Compound & Symmetry & System & Functional & Remark & Result \\
\hline
tetragonal germanium dioxide & - & silver-for-germanium substitution ($\mathrm{Ag_{Ge}}$), in its lowest form at each charge & HSE & the supercell may bias an open shell's anisotropy; not checked against measurements & dE_f/dε_∥ ((001) biaxial strain, tension positive, charge state -1, E$_{F}$ = E$_{VBM}$) -151 meV/%; dE^f/dε under [100] uniaxial tension, charge state -1, E$_{F}$ = E$_{V}$ -41 meV/% \\
β-gallium oxide & - & copper-for-gallium substitution ($\mathrm{Cu_{Ga}}$), in its lowest form at each charge & DD-r2SCAN & the supercell may bias an open shell's anisotropy; not checked against measurements & strain derivative of the formation energy in charge state 0 under tensile biaxial strain in the (001) plane 24 meV/%; dE_f/dε (uniaxial stress ∥ [100], tensile ε > 0, q = 0) 7 meV/% \\
β-Si3N4 & P63/m & vacancy of N next to a vacancy of Si, in its lowest form at each charge & HSE & the supercell may bias an open shell's anisotropy; not checked against measurements & strain derivative of the formation energy in charge state 0 under tensile biaxial strain in the (001) plane -177 meV/%; strain sensitivity of the defect formation energy under [100] uniaxial tensile stress, signed minimum over orientations (q = 0) -124 meV/%; highest slope of formation energy vs. tensile strain among defect orientations, uniaxial stress along [100], charge 0 6 meV/% \\
rutile tin dioxide & - & ruthenium-for-tin substitution ($\mathrm{Ru_{Sn}}$), in its lowest form at each charge & DD-r2SCAN & the supercell may bias an open shell's anisotropy; not checked against measurements & dE_f/dε_∥ ((001) biaxial strain, tension positive, charge state +1, E$_{F}$ = E$_{VBM}$) 84 meV/%; dE^f/dε under [100] uniaxial tension, charge state +1, E$_{F}$ = E$_{V}$ 17 meV/% \\